DFT results

rev-vdW-DF2 predicts that PbSnSSe in Pm has an atomic volume of 26.9 Å3/atom.
PBEsol gives CuPt-ordered In2PAs in #160 an atomic volume of 26.8 Å3/atom.